DFT results

optB88-vdW predicts that Au2Cu3 (R-3m) has an E_f of 0.05 eV per atom. PET-OMAD-S (machine-learned potential) gives ordered Zr2Al0.5Ga0.5 (I422) an E_f of -0.41 eV per atom. rMS-RPBEl gives MgTlBiCl6 (P312) an E_f of -1.23 eV per atom. AM05 predicts that ClCs5F4 (C2/m) has an E_f of -2.70 eV per atom. LDA predicts that Be2P4PbSi (I-4) (remark: doubtful: it includes the strain energy of another functional's geometry) has an E_f of -0.18 eV per atom. rVV10 gives Co3FeS4 (I-42m) an E_f of -0.51 eV per atom. HSE06 gives Al2CdSe2Te2 (C2) an E_f of -0.77 eV per atom. PBEsol gives Al2InLuO6 (P-3m1) an E_f of -2.82 eV per atom. WC gives Ag2ZnZr (I-4m2) (remark: doubtful: it includes the strain energy of another functional's geometry) an E_f of -0.13 eV per atom. LDA predicts that AuInSn (P42/mmc) has an E_f of -0.24 eV per atom. PBEsol+D3 gives ordered Mg0.75Hg0.25S (Cmmm) an E_f of -1.20 eV per atom. HSE06 gives TaIrSn (F-43m) an E_f of -0.73 eV per atom.